Simulation summary

With r²SCAN, we obtain for orthorhombic Zr₇In (space group Cmmm, No. 65) (at 3 gigapascals) a volume of 22.2 Å³ per atom. Calculations on ZrTi3Pt4In2Sb2 (space group C2) with GGA-PBEsol yield a volume of 19.9 Å³ per atom. Calculations on orthorhombic Pt₂Se₃ (space group Cmcm, No. 63) with rev-vdW-DF2 yield a formation energy of -0.17 eV per atom. With GGA-PBEsol, we obtain for cubic Gd₃SnS (space group Pm3̄m, No. 221) a net magnetic moment of 4.19 μB per atom. With r²SCAN, we obtain for Sr3NbFe2O9 (space group P-3m1) (remark: doubtful) a volume of 12.1 Å³ per atom. Calculations on rhombohedral MgMn₄SeTe₄ (space group R3m, No. 160) with PET-OMat-S+D3(BJ) (machine-learned potential) yield an elastic constant C44 of 6.58 GPa, a Poisson's ratio (Hill average) of 0.390, a longitudinal speed of sound in a polycrystal of 3.149 km/s, a transverse speed of sound in a polycrystal of 1.337 km/s and an elastic Debye temperature of 145.4 K. Calculations on monoclinic BaZn₂ (space group C2/c, No. 15) with BEEF-vdW yield a formation energy of -0.26 eV per atom. With GGA-PBEsol, we obtain for orthorhombic Mo₃Pt₅ (space group Pmm2, No. 25) (uniaxial strain ∥ [100]: +3.6%) a density of states within about 0.2 eV of the Fermi level of 0.872 states/eV per atom, an energy relative to the unstrained cell of 14.46 meV/atom and a uniaxial stress, positive in tension of 8.729 GPa. With HSE, we obtain for monoclinic Bi₂Se₃ (space group P2₁/m, No. 11) an onset of strong absorption (10 per μm) of 1.986 eV, a reflectance at 589 nm of 44.64 %, a refractive index at 589 nm of 4.919, an extinction coefficient at 589 nm of 0.715, a refractive index at 193 nm of 0.800 and an extinction coefficient at 193 nm of 1.437. Calculations on cubic TaIrCu₄ (space group F4̄3m, No. 216) with HSE yield a lowest optical phonon at the zone centre (negative if imaginary) of 89.52 cm⁻¹. Calculations on tetragonal Rb₂CrCl₂Br₂ (space group I4/mmm, No. 139) with r²SCAN yield a density of states within about 0.2 eV of the Fermi level of 0.147 states/eV per atom, a spin polarisation near the Fermi level of 100 % and a largest spin moment on one atom of 3.818 μB. Calculations on tetragonal CrHfPt₆ (space group P4/mmm, No. 123) with PBEsol+DMFT yield a largest lasting moment of a d shell in the paramagnet of 3.768 μB and a largest instantaneous moment of a d shell of 3.954 μB.